- monoclinic Cs₃Rb₃H₃BrCl₂ (Cm, no. 8): vdW-DF3-opt1 energy of mixing from CsRbHCl and CsRbHBr in the R3m structure 1.480 meV/atom